First-principles data

When gaseous RhS2⁺ (triplet, rearranged, cation of: rhodium disulfide) is calculated with ωB97X-D3(BJ) (remark: a ground state's spin is unsure), the minimum interatomic separation between Rh and S is 2.254 Å and the θ_S-Rh-S is 50 deg.